Computed values

r2SCAN+rVV10 gives the reaction Si-O + HCl → Si-Cl + H-O of one molecule with one Si-O bond in densified vitreous SiO₂ (at one 1.65 Å bond picked for a low product, with the attacked Si bonded to 4 O, and the leaving O to 2 Si at an angle of 123° to the bond, with the molecule beside it, before it reacts) (remark: the glass is a bond-switching model) a net Bader charge of the silicon atom under attack of 3.26 e, a q_Bader(leaving O) of -1.63 e, a Bader charge of the molecule-derived Cl of -0.32 e and a transferred-H Bader charge of 0.32 e.